First-principles data

gallium aluminum oxide (GaAlO3) (I4/mcm)
functional: r2SCAN
mean atomic volume: 9.4 Å^3/atom

intermetallic Ag3CuCo2Sn2 (Amm2)
functional: PET-OMat-S (machine-learned potential)
mean atomic volume: 16.5 Å^3/atom

BAl3As4 (Amm2)
functional: PET-MAD-S 1.6 (machine-learned potential)
mean atomic volume: 20.5 Å^3/atom

SnGeC14 (P-4m2), at 16 GPa
functional: PBE
mean atomic volume: 7.3 Å^3/atom